Computed values

When NbNi3 (Pmmn) (+2.4% biaxial strain in the (010) plane, other dimensions held) is calculated with r²SCAN, the mean distance to the nearest neighbour is 2.532 Å, the shortest distance from Ni to its first shell of neighbours is 2.527 Å and the longest distance from Ni to its first shell of neighbours is 2.734 Å.
When klockmannite CuSe (P63/mmc) (+2.4% biaxial strain in the (0001) plane, other dimensions held) is calculated with LDA, the mean distance to the nearest neighbour is 2.370 Å, the shortest distance from Se to its first shell of neighbours is 2.316 Å and the longest distance from Se to its first shell of neighbours is 2.428 Å.
We ran GGA-PBEsol on rhombohedral AsB₂Sb (R3m) (+2% [0001] uniaxial strain, lateral dimensions fixed) and found that its mean distance to the nearest neighbour is 2.131 Å, its shortest distance from Sb to its first shell of neighbours is 2.206 Å and its longest distance from Sb to its first shell of neighbours is 2.303 Å.
When a sheet of HfSSe is calculated with LDA, the mean distance to the nearest neighbour is 2.550 Å, the height between the outermost atoms is 3.185 Å, the lattice constant a is 3.638 Å, the lattice constant b is 6.282 Å and the mean distance from the Hf site to its 6 nearest neighbours is 2.579 Å.